Task: estimate the DFT (r2SCAN) result for monoclinic Pb3ZrTi2O9 (Pm) (+4.5% shear strain between [100] and [010]) (remark: doubtful).
Answer: average electron effective mass 0.98 mₑ

Q: What does DFT (PBE) give for tetragonal LiZn2InS4 (I-42m) (at 0.5 GPa)?
A: The cell length a is 5.532 angstrom, the lattice parameter c is 11.16 angstrom, the ρ is 3.700 g cm⁻³, the nearest-neighbor distance averaged over all atoms is 2.384 angstrom and the mean bond length between the S site and its 4 nearest neighbours is 2.404 angstrom.

Q: What does PET-OMAD-S (machine-learned potential) give for monoclinic Mg5ZnO6 (C2/m) (+2.4% biaxial strain in the (001) plane)?
A: The energy relative to the unstrained structure is 9.596 meV atom⁻¹ and the mean biaxial stress (tension positive) is 6.332 GPa.

Task: estimate the optB88-vdW result for Ca3AlN3 (P4/mmm) (remark: doubtful: it includes the strain energy of another functional's geometry).
Answer: ΔH_f -1.1 eV/atom

Task: estimate the SCAN result for cubic BaTiO3 (Pm-3m) (at 3 GPa).
Answer: calculated minimum vertical band gap 2.311 eV
Experiment gives BaTiO3 (Pm-3m) at ambient pressure a band gap of 3.41 eV (thermal gap from high-temperature equilibrium conductivity (above 600 C), conductivity minimum vs PO2).

Q: What does DFT (PBEsol) give for trigonal Ti2Si3C5 (P3m1) (remark: doubtful)?
A: The directionally averaged hole effective mass (harmonic mean) is 0.731 mₑ.

Q: What does DFT (PBEsol) give for orthorhombic GeSi2O6 (C222) (-2.25% biaxial strain in the (001) plane)?
A: The V/N is 14 Å3/atom.

Q: What does DFT (PBE) give for orthorhombic NbW2ReSe8 (Pmm2)?
A: The calculated bandgap is 0.7 eV.